| compound | symmetry | method | remark | ΔE relative to P3121 [meV atom⁻¹] |
|---|---|---|---|---|
| zirconia (ZrO₂) | Pbca | TPSS | doubtful: it includes the strain energy of another functional's geometry | -248.0 |